[HSE06+D3] ordered In0.5Ga0.5Se (P3m1), [11-20]–[0001] shear strain: +1.5%: lowest zone-center optical phonon frequency (negative if imaginary) = 12.94 cm-1